Calculated properties

Calculations on Y<sub>2</sub>O<sub>2</sub>(O<sub>2</sub>) [C2/m] with time-dependent r2SCAN yield a TDDFT principal electron energy-loss peak position of 37.1 eV.